DFT results

ScMoO4F in C2/m; DFT (r2SCAN); calculated minimum direct energy gap: 4.192 eV
MgLa2P2 in P4/mbm, (101) surface, 10.6 Å film; HSE12s (remark: doubtful: the gap is so narrow that the bands may be crossed or inverted); calculated minimum direct energy gap: 0.165 eV
Cs2SrSn2Se4 in C2/m, (010) facet, 8.5 Å thick film; HISS (remark: doubtful: the cells may differ in a second way, such as a distortion that only some of them made, so their differences needn't come from the stated change); calculated minimum direct energy gap: 2.091 eV
mercury(II) sulfide (HgS) in P4_2/mnm, (110) facet, 12.7 Å thick film; HSEsol+SOC; calculated minimum direct energy gap: 1.218 eV [lab value: bulk HgS (P3121): band gap = 2.0 eV (red form)]
Li2RaSnSe4 in I-42m; hybrid DFT (HSE06); calculated minimum direct energy gap: 2.751 eV
ordered AlP0.6As0.4 in Cm; mBEEF; calculated minimum direct energy gap: 2.343 eV
Ca4AuSnN2 in Amm2, (110) facet, 5.7 Å thick film; hybrid DFT (HSE06); calculated minimum direct energy gap: 0.579 eV
AcAt3 in P6_3/m; r2SCAN+SOC; calculated minimum direct energy gap: 1.958 eV
Sc2Te3 in P21/m, (010) surface, 8.1 Å film; DFT (r2SCAN); calculated minimum direct energy gap: 1.302 eV
Li2CeN2 in P-3m1; hybrid DFT (HSE06); calculated minimum direct energy gap: 2.854 eV
Rb2SrSn2Se4 in C2/m, (010) facet, 4.2 Å thick film; HISS; calculated minimum direct energy gap: 1.879 eV
ordered Sr0.75Ca0.25S in P4/mmm, (110) facet, 11.8 Å thick film; hybrid DFT (HSE06); calculated minimum direct energy gap: 3.522 eV
CaSn2S3 in I4/mmm, (110) surface, 8.6 Å film; optPBE-vdW; calculated minimum direct energy gap: 0.820 eV
InAt3 in C2/m; DFT (LDA); calculated minimum direct energy gap: 0.959 eV
AlBN2 in R3m, (11-20) facet, 4.3 Å thick film; vdW-DF-cx; calculated minimum direct energy gap: 0.959 eV
LaSeO3F in P2_1/m; HISS; calculated minimum direct energy gap: 6.594 eV
PbCdSn2S4 in Pm, 2D sheet, 1 layer thick; hybrid DFT (HSE06); calculated minimum direct energy gap: 1.028 eV
PdGeS3 in Cmc2_1, 2D sheet, 1 layer thick; r2SCAN+rVV10; calculated minimum direct energy gap: 1.329 eV
NaCd2InS4 in I-42m, (100) facet, 6.0 Å thick film; HISS; calculated minimum direct energy gap: 2.932 eV
Ga5P3As2 in Imm2, (100) surface, 7.8 Å film; HISS; calculated minimum direct energy gap: 2.094 eV [lab value: GaP0.6As0.4 (alloy, F-43m): smallest direct gap = 2.16 eV (polycrystal, 1e+17 carriers per cm³, 300 K, electroreflectance)]
ordered Hf0.5Ti0.5S2 in P2_1; GW (G0W0@r2SCAN); calculated minimum direct energy gap: 1.554 eV
FrAsSe3 in P21; sX-LDA; calculated minimum direct energy gap: 1.854 eV
TlSe-type In0.5Ga0.5Te in I4/mcm, (100) facet, 8.3 Å thick film; DFT (r2SCAN); calculated minimum direct energy gap: 0.778 eV
Cs2KRhCl6 in Fm-3m, (110) facet, 11.2 Å thick film; HISS+SOC; calculated minimum direct energy gap: 3.912 eV
PdSe6I2 in P-1, 2D sheet, 1 layer thick; r2SCAN+D3(BJ)-ATM; calculated minimum direct energy gap: 1.387 eV
GeRhTe3 in R-3, 2D sheet, 1 layer thick; r2SCAN+D3(BJ); calculated minimum direct energy gap: 1.193 eV
Mg2Zn3Se4Te in R3m; hybrid DFT (HSE06); calculated minimum direct energy gap: 1.526 eV
MgZrN2 in Pnma, (001) facet, 11.1 Å thick film; hybrid DFT (HSE06); calculated minimum direct energy gap: 2.506 eV
NaLi2LaP2 in P-3m1, (10-10) facet, 11.1 Å thick film; HISS; calculated minimum direct energy gap: 1.571 eV
Pb3S2Se in P2_1/m, (010) facet, 6.3 Å thick film; hybrid DFT (HSE06); calculated minimum direct energy gap: 1.461 eV
AuGaSe2 in Pna2_1; DFT (r2SCAN); calculated minimum direct energy gap: 1.616 eV
ordered SnS0.2Se0.8 in C2/m, (110) facet, 7.9 Å thick film; DFT-PBEsol; calculated minimum direct energy gap: 0.437 eV